DFT results

With r2SCAN+rVV10, we obtain for the (010) surface of NiC6N2H4Br2 [Pmc21] (ending in H (out of HBr) over C (out of 3 C), H, H, 2 C (out of 3 C), Br (out of HBr) and CN, from the bulk band edges) an ionization energy of 4.64 eV.
With r²SCAN, we obtain for the (71-1) surface of TiAl4O8 [C2/m] (TiAl4O8 termination above TiAl4O8, from the bulk band edges) an ionization energy of 7.95 eV.
With r2SCAN+rVV10, we obtain for the (110) surface of Zn2HgMgSe4 [I-42m] (MgHgSe2 termination above Zn2Se2, from the bulk band edges) an ionization energy of 5.92 eV.
With r2SCAN+U, we obtain for the (001) surface of VNbO4 [C2/m] (2 O termination above V, from the bulk band edges) an ionization energy of 5.23 eV.
Calculations on the (121) surface of InScO3 [Pnma] (O termination above 3 O, from the bulk band edges) with r²SCAN yield an ionization energy of 6.73 eV.
With HSE06, we obtain for the (001) surface of Bi2DyO4Br [P4/mmm] (half a plane of Br termination above Bi, from the bulk band edges) (remark: 4f levels left out) an ionization energy of 7.37 eV.
Calculations on the (100) surface of calcium-ferrite-type CaGa2O4 [Pnma] (Ca termination above O, from the bulk band edges) with r²SCAN yield an ionization energy of 5.35 eV.
With r2SCAN+U, we obtain for the (100) surface of AgMo3O14P2 [P2_1/m] (Ag termination above O, from the bulk band edges) an ionization energy of 6.61 eV.
With r²SCAN, we obtain for the (010) surface of GeB3 [Imma] (half a plane of Ge termination above Ge, from the bulk band edges) an ionization energy of 5.48 eV.
With HSE06, we obtain for the (110) surface of sillenite-type bismuth silicon oxide (Bi termination above 3 O, from the bulk band edges) an ionization energy of 6.13 eV.
With HSE06, we obtain for the (112) surface of KPdPS4 [P42/mnm] (ending in S over half a plane of P and 2 S, from the bulk band edges) an ionization energy of 6.30 eV.
Calculations on the (10-11) surface of beta-BiKSe2 (half a plane of Bi termination above Se, from the bulk band edges) with r2SCAN+rVV10 yield an ionization energy of 4.71 eV.
With HSE06, we obtain for the (10-11) surface of CaAl2Si2-type Mg2BaAs2 (Mg termination above As, from the bulk band edges) an ionization energy of 3.91 eV.
With HSE06, we obtain for the (112) surface of scheelite-type silver pertechnetate (O termination above O, O and O, from the bulk band edges) an ionization energy of 8.15 eV.
Calculations on the (01-12) surface of barium fluosilicate [R-3m] (half a plane of F termination above 2 F and BaSi, from the bulk band edges) with r²SCAN yield an ionization energy of 9.14 eV.
Calculations on the (331) surface of RuMg2H6 [Fm-3m] (2 H (out of MgH3) termination above MgH (out of MgH3) and Ru, from the bulk band edges) with r²SCAN yield an ionization energy of 6.23 eV.
Calculations on the (101) surface of GdPS [Pnma] (Gd termination above Gd and S, from the bulk band edges) with r²SCAN yield an ionization energy of 4.06 eV.
Calculations on the (10-11) surface of BaGa4O7 [P63/m] (ending in O over O and Ga, from the bulk band edges) with r²SCAN yield an ionization energy of 6.83 eV.
With HSE06, we obtain for the (001) surface of lutetium disilicate [P2_1/c] (half a plane of O termination above Si, O, Lu, O, O, O, Lu, O, Si and 2 O, from the bulk band edges) an ionization energy of 8.45 eV.
Calculations on the (100) surface of cobalt dihydroxide [C2/m] (OH termination above Co, from the bulk band edges) with HSE06 yield an ionization energy of 4.64 eV.
Calculations on the (100) surface of α-zinc aluminum sulfide (half a plane of Zn termination above 2 S, from the bulk band edges) with HSE06 yield an ionization energy of 6.95 eV.
Calculations on the (100) surface of TiZrBa2O6 [Fm-3m] (ZrTiO4 termination above Ba2O2, from the bulk band edges) with r²SCAN yield an ionization energy of 6.34 eV.
With r²SCAN, we obtain for the (110) surface of defect chalcopyrite zinc selenogallate (half a plane of GaSe2 termination above Se, from the bulk band edges) an ionization energy of 6.49 eV.
With r²SCAN, we obtain for the (110) surface of SnPdAg2F8 [P-1] (F termination above F and F, from the bulk band edges) an ionization energy of 6.80 eV.
Calculations on the (100) surface of SnSi2O6 [C2/c] (ending in O over Sn, from the bulk band edges) with HSE06 yield an ionization energy of 9.44 eV.
Calculations on the (010) surface of wurtz-stannite GaCd2AgS4 (S termination above Ag, from the bulk band edges) with HSE06 yield an ionization energy of 6.82 eV.
With HSE06, we obtain for the (0001) surface of Bi3Ba5 [P6_3/mcm] (half a plane of Ba termination above Ba3Bi3, from the bulk band edges) an ionization energy of 2.12 eV.
Calculations on the (01-13) surface of Ni(OH)2 [P-3m1] (ending in 0.5 H (out of NiH2) over half a plane of O, Ni0.5H0.5 (out of NiH2), half a plane of O, half a plane of O, Ni0.5H1.5 (out of NiH2), half a plane of O, O, NiH1.5 (out of NiH2) and O, from the bulk band edges) with HSE06 yield an ionization energy of 5.04 eV.
With r2SCAN+rVV10, we obtain for the (011) surface of Bi2SeS2 [Immm] (S termination above Bi, from the bulk band edges) an ionization energy of 5.51 eV.
Calculations on the (01-18) surface of GaAlSb2 [R3m] (ending in GaAlSb2 over GaAlSb2, from the bulk band edges) with r2SCAN+rVV10 yield an ionization energy of 4.84 eV.
With HSE06, we obtain for the (60-1) surface of SrBi2O4 [C2/m] (ending in Bi over O (out of 4 O), half a plane of O, Bi, Sr, Bi, half a plane of O, 3 O (out of 4 O), Bi and Sr, from the bulk band edges) an ionization energy of 5.53 eV.
With HSE06, we obtain for the (001) surface of AlCa2SbO6 [P2_1/c] (2 O termination above AlSb, from the bulk band edges) an ionization energy of 7.43 eV.